Calculated properties

formula  space group  case  method  remark  isotropic hyperfine parameter a for zirconium-91 [MHz]
ZrSiO4  I41/amd  vacancy of O next to interstitial H, charge 0, spin 1/2, about Cs symmetry, nucleus: Zr with 7 O at 2.09 to 2.30 Å and 1 H at 2.36 Å, 3.76 Å from the atom with the most spin  PBEsol on HSE06 geometries  hardly checked against measurements for such a metal; this charge is never the stable one; much of the isotropic part may be the PAW potential's error; the isotropic part is numerically unsure by about 3 MHz; the orbital term is left out, and may be large; the isotropic part lacks core polarization  7.45